First-principles data

## Ba<sub>2</sub>Cu<sub>3</sub>O<sub>5</sub> [P-62m, hexagonal]
r2SCAN meta-GGA results
ΔE<sub>f</sub>: -1.57 eV per atom